Crystal, Symmetry, Case, Theory, Remark, Result
NaHoS2, R-3m, -, PBEsol+SOC, not the ground state, "largest spin moment on one atom 3.637 μB; largest orbital moment on one atom, in size 3.847 μB"
Cs2CaMn2Te4, C2/m, "+2.4% biaxial strain in the (010) plane, other dimensions held", r2SCAN, -, "largest spin moment on one atom 4.329 μB; energy relative to the unstrained cell 5.729 meV/atom; mean in-plane stress, positive in tension 0.997 GPa"